Crystal & Symmetry & Case & Method & Remark & Result \\
\hline
trigonal Cs1 Fe1 H6 Mg1 Rb1 & P3m1, #156 & - & GGA-PBEsol & - & polycrystalline shear wave velocity 1.984 km s⁻¹; Debye characteristic temperature from elastic data 263.9 K \\
tetragonal Cu8 Se1 & I4/mmm, #139 & (100) facet, 15.6 Å film & HSE & doubtful & DOS near E$_{F}$ (about ±0.2 eV) 0.220 states/eV per atom \\
Pb2SnSTeSe & Cmcm & - & r²SCAN & doubtful: the cell and its end members may not have kept one structure & energy of mixing ΔE$_{mix}$ (reference states: Pb$_{2}$SnSSe$_{2}$ and Pb$_{2}$SnSTe$_{2}$, both in space group I4/mmm) 14.86 meV per atom \\
monoclinic Br2 K1 & C2/m, #12 & (010) facet, 7.4 Å film & r²SCAN & - & theoretical lowest direct band-gap energy E$_{dir}$ 2.333 eV \\
TiTaCN & R3m & - & SevenNet-l3i5 (machine-learned potential) & - & volume 10.5 A^3/atom \\
monoclinic Al1 Ga1 S2 Se1 & Cm, #8 & (010) facet, 11.2 Å film & PET-OMat-S+D3(BJ) (machine-learned potential) & - & γ$_{surf}$ 0.53 J/m2 \\
beta-As$_{2}$Te$_{3}$ & R$\bar{3}$m, #166 & Na-on-As substitution (NaAs), 1 in 14 & r²SCAN+D3(BJ) & - & cell length a 4.061 Å; average bond length at the dopant site (6 nearest neighbors) 3.083 Å; volume change per atom 1.288 % \\
trigonal Ca1 Sn2 Sr1 Zn2 & P3m1, #156 & - & GGA-PBEsol & without LO-TO splitting & maximum zone-center phonon frequency (no LO-TO splitting) 194 cm⁻¹ \\
Y2ScN3 & P-3m1 & (11-20) surface, 6.7 Å film & HSEsol & - & EA 1.54 eV \\
orthorhombic Ca2 Sr1 Te3 & Immm, #71 & (010) facet, 16.1 Å film & GGA-PBEsol & - & theoretical lowest direct band-gap energy E$_{dir}$ 1.566 eV \\
trigonal Cl6 K1 Li1 Pd1 & P312, #149 & (11$\bar{2}$0) facet, 6.3 Å film & r²SCAN & - & mean NN distance 2.382 Å; geometric slab thickness excluding atomic radii 6.439 Å; shortest interatomic distance d$_{min}$ 2.173 Å \\
rhombohedral S1 Sb1 Sc2 & R3m, #160 & (11$\bar{2}$0) facet, 9.3 Å film & GGA-PBEsol & - & theoretical bandgap 0.00 eV \\
rhombohedral Ge3 Te4 & R$\bar{3}$m, #166 & nanosheet, 1 layer & BEEF-vdW & - & electron work function 5.13 eV \\
PtSeTe & P21/m & - & rev-vdW-DF2 & doubtful: it includes the strain energy of another functional's geometry & E$_{form}$ -0.35 eV per atom \\
hexagonal Hg2 U1 & P6/mmm, #191 & - & OFR2 & - & DOS near E$_{F}$ (about ±0.2 eV) 0.973 states/eV per atom; ⟨v$_{F}$⟩ 2.369 10⁵ m/s; spin polarization ratio near the Fermi energy 60.22 %; highest spin moment of any atom 3.006 Bohr magnetons \\
D03 Fe$_{3}$Ga & - & Mo-on-Ga substitution (MoGa), 1 in 8 & GGA-PBEsol & - & substitution energy E$_{sub}$ 0.56 eV \\
tetragonal Ga1 Ru5 Ti4 & P4/mmm, #123 & (110) facet, 4.3 Å film & HSE & - & DOS near E$_{F}$ (about ±0.2 eV) 0.760 states/eV per atom \\
orthorhombic ordered Hg$_{0.25}$Cd$_{0.75}$S & Amm2, #38 & - & PET-MAD-S 1.6+D3(BJ) (machine-learned potential) & - & volume 25.2 A^3/atom \\
tetragonal Ag1 Co1 Zr4 & P4/mmm, #123 & (110) facet, 6.8 Å film & r²SCAN & doubtful: it includes the strain energy of another functional's geometry & γ$_{surf}$ 1.80 J/m2 \\
tetragonal Hf2 Ni1 Ti1 & P4/mmm, #123 & Zr-on-Hf substitution (ZrHf), 1 in 16 & r²SCAN & doubtful: the cells may differ in a second way, such as a distortion that only some of them made, so their differences needn't come from the stated change & substitution energy E$_{sub}$ -0.42 eV \\
orthorhombic Co1 Nb5 & Cmmm, #65 & (010) facet, 13.3 Å film & MACE-MPA-0 (machine-learned potential) & - & γ$_{surf}$ 2.31 J/m2 \\
monoclinic Ag1 Ca1 Sr1 & C2/m, #12 & - & r²SCAN+SOC & - & E$_{form}$ -0.21 eV per atom \\
Ir3Rh3Pt & R-3 & (10-11) surface, 11.2 Å film & r²SCAN & - & γ$_{surf}$ 2.74 J/m2 \\
orthorhombic Pd1 Pu1 Zn1 & Imma, #74 & - & r²SCAN & doubtful: it includes the strain energy of another functional's geometry & E$_{form}$ -0.54 eV per atom \\
rhombohedral Ga1 In1 N5 Sc3 & R3m, #160 & Cd-on-In substitution (CdIn), 1 in 4 & LDA & - & theoretical max. energy gap near E$_{F}$ 0.539 eV; theoretical energy separation between the highest filled and lowest empty states 0.000 eV \\
trigonal Bi1 Ca1 O6 Sb1 & P312, #149 & - & AM05 & - & m$_{h}$* (harmonic average over directions) 3.536 m0; energy of mixing ΔE$_{mix}$ (reference states: CaBi$_{2}$O$_{6}$ and CaSb$_{2}$O$_{6}$, both in space group P$\bar{3}$1m) 4.594 meV per atom \\
tetragonal Co1 Hf1 Ru1 Sc1 & P4mm, #99 & - & GGA-PBEsol & - & lowest Γ-point phonon frequency excluding acoustic modes (imaginary reported as negative) 109.0 cm⁻¹ \\
Ni4 Rh3 & - & thin (001)-oriented layer, about 12 Å thick ({100} on the underlying cubic axes) & HISS & - & magnetic moment 1.05 Bohr magnetons per atom \\
tetragonal Ag9 Bi1 In2 & P4/mmm, #123 & neutral C interstitial ($\mathrm{C_{i}}$), 24-atom cell & MVS & - & DOS near E$_{F}$ (about ±0.4 eV) 0.265 states/eV per atom \\
orthorhombic O1 Zr2 & Pnnm, #58 & - & r²SCAN & - & cell length a 5.165 Å; unit-cell parameter b 5.739 Å; unit-cell parameter c 3.215 Å; volumetric mass density 6.916 g/cm^3; mean NN distance 2.288 Å; Zr–neighbour distance averaged over the 3 closest atoms 2.294 Å \\
tetragonal Ge2 In1 La2 & P4/mbm, #127 & Hg-on-In substitution (HgIn), 1 in 6 & r²SCAN & - & cell length a 7.736 Å; unit-cell parameter c 4.429 Å; average bond length at the dopant site (4 nearest neighbors) 3.141 Å; volume change per atom 0.069 % \\
orthorhombic Cd1 Hg3 Se1 Te3 & Amm2, #38 & In-on-Hg substitution (InHg) (next to 1 Se and 3 Te), 1 in 12 & vdW-DF2 & - & theoretical energy separation between the highest filled and lowest empty states 0.000 eV \\